First-principles data

We ran LDA on r2SCAN+rVV10 geometries on a short-circuited CoSi2(001)/Hf0.5Zr0.5O2(001)/CoSi2(001) capacitor with a ferroelectric Pca2_1 film and Si-terminated electrodes (8 cation planes thick, ordered alloy, fluorite-type CoSi2 strained to fit the film, abrupt single-domain model, polarization counted from cubic fluorite, with 1/2 O added and 1/2 H added for each outermost cation at its top interface) (remark: not checked against measurements; the electrode is strained by up to 5.1%; an electrode reconstructed; electrons in the film probably pin an interface's barrier) and found that its difference in average electron barrier height of the two interfaces (polarization up minus down) is -0.93 eV.
When a short-circuited Pt(111)/wurtzite AlN(0001)/Pt(111) capacitor (8 cation planes thick, fcc Pt strained to fit the film, abrupt single-domain model, with 1 N added for each outermost cation at its top interface) is calculated with TASK on r2SCAN+rVV10 geometries (remark: not checked against measurements; an electrode reconstructed), the difference in average electron barrier height of the two interfaces (polarization up minus down) is -1.00 eV.